formula	space group	case	functional	remark	result	measured
Cd2HgSSe2	Cm	-	optB86b-vdW	doubtful: it includes the strain energy of another functional's geometry	formation energy from the elements -0.45 eV atom⁻¹	-
Ge3Sn8C	P3m1	+1.5% biaxial strain in the (0001) plane	GFN1-xTB (tight binding)	doubtful: it relaxed to a cell whose proportions differ from the given one's by over 8%	V/N 27.5 Å3/atom	-
C4H6N4O3Se2	P-1	-2.4% isotropic strain within the (100) plane	HISS	-	calculated band gap 4.66 eV	-
Zn4CdSeTe4	Cm	+1.2% [0001]/[1-100] shear strain	r²SCAN	-	CBM effective mass 0.13 m_e	-
Hf2MgB6	P6/mmm	keeping the MgTi2B6 lattice	r²SCAN	-	density of states N(E) averaged over approximately EF ± 0.2 eV 0.136 states/eV per atom; G_VRH 277.6 GPa; Young's modulus E in the Hill approximation 650.1 GPa; elastic tensor component C11 723.2 GPa; elastic tensor component C12 125.7 GPa; elastic tensor component C13 166.0 GPa	-
InPS3	Immm	-	GGA-PBEsol	-	minimum optical phonon frequency ω_min at the Γ point (imaginary modes negative) 24.20 cm^-1; average electronic part of the relative permittivity 8.372; energy at which optical absorption first reaches 10 per micrometre 1.905 eV; optical reflectivity at a wavelength of 589 nm 31.05 %; RI at 589 nm 3.463; extinction coefficient at 589 nm 0.414	-
AgCuAl2O4	P-6m2	-	RPA@r2SCAN	-	formation energy from the elements -2.29 eV atom⁻¹	-
face-centered cubic argon	-	-	HSE06+D3	-	calculated band gap 10.19 eV	band gap 14.3 eV (solid, solid, not at room temperature)
Ga2ZnBaGe	C2	-	GGA-PBEsol	-	V/N 21.7 Å3/atom	-
CrNbHfN3	C2/m	-	r²SCAN	not the ground state	net magnetic moment μ 0.40 μB/atom	-
HfTaTeSSe2	Pm	+2.4% biaxial strain in the (001) plane	HSE	-	density of states N(E) averaged over approximately EF ± 0.4 eV 0.392 states/eV per atom	-
MnAcTeO6	P-31c	-	r²SCAN	-	spin polarization around the Fermi energy 100 %; max. atomic spin moment ms 3.759 μB; ΔE relative to the P312 configuration -0.486 meV atom⁻¹	-
PbSiC2	Pmm2	at 0.5 gigapascals	r2SCAN+rVV10	doubtful	mean carrier speed at the Fermi energy 7.228 10⁵ m/s	-
WInO4	Cmmm	-1% uniaxial strain along [010]	r²SCAN	-	maximum first-shell W–neighbour separation r_max 2.035 Å; avg. transverse strain εT 0.227 %	-
BeSnPbSe3	P21/m	-	r²SCAN	-	V/N 28.2 Å3/atom	-
VNb2TaO10	Cm	-	r²SCAN	-	distance from niobium to the closest atom in its first coordination shell 1.865 Å; maximum first-shell Nb–neighbour separation r_max 2.234 Å	-